First-principles data

(0001)-oriented Sn3IrS8 surface (R-3m), S-terminated, with 3 S beneath
functional: r²SCAN+rVV10
specific surface energy: 0.17 J m-2

(010)-oriented CeOs2B2 surface (Fddd), B-terminated, with CeOs2 beneath
functional: r2SCAN
specific surface energy: 2.17 J m-2